HSE06 hybrid DFT gives the (100) face of BaSrMgAs2 (Cmc21, #36) (4.5 Å thick layer) an ionization potential of 2.92 eV.
r2SCAN meta-GGA predicts that Ga substituting for Hg in KHgC2N2I (Cmcm) (1 in 6) has a unit-cell parameter a of 4.449 Å, a b-axis length of 15.89 Å, a c lattice constant of 9.831 Å, an average nearest-neighbor distance at the 2-coordinate dopant site of 1.988 Å and a relative variation of the volume per atom of -0.484 %.